Computed values

[r²SCAN+rVV10] m-Hf0.5Zr0.5O2 (111) slab in vacuum (P21/c, 2 cation layers), 4 H2O adsorbed on each side of the slab per 49 Å² cell, alternating Hf and Zr cation planes (remark: not checked against measurements): surface stress along the cell's 7.29 Å edge (positive if tensile) = 1.31 N/m, surface stress perpendicular to the cell's 7.29 Å edge (positive if tensile) = -0.44 N/m, magnitude of the shear surface stress along the cell's 7.29 Å edge = 0.32 N/m